{"formula": "added nitrogen atom in amorphous Ta50Si20N30", "case": "in one cell, at the highest saddle of the easiest endless path, with nearby atoms Si 1.70, Si 1.78, Ta 2.11, Ta 2.19 Å away, without zero-point energy", "xc": "RPBE on rescaled r2SCAN geometries", "remark": "not checked against measurements; the glass itself settled at a site, which makes this unsure; exchange with the host's own atoms wasn't searched, and may be easier; for H in metallic glasses such barriers are mostly above the measured ones; a learned potential made the glass", "Ea for diffusion [eV]": 2.29}